Simulation summary

compound; theory; interface energy [J/m²]
InAlAs2(001)–NiGe interface; r2SCAN; 1.14
Nb3Au2 on c-BN(001); r2SCAN; 3.61
Ge(111)–La5Si3 interface; r2SCAN; -0.64
CdS(10-10)–TaNi2 interface; r2SCAN; 0.85